DFT results

Formula  Case  Method  Remark  Percolation barrier for migration, referenced to the deepest site, charge +1 [eV]
interstitial hydrogen in amorphous InGaZnO$_{4}$  model 2 (168 atoms/cell)  HISS  a learned potential made the glass; the activation energy is too high, to judge by measurements  1.24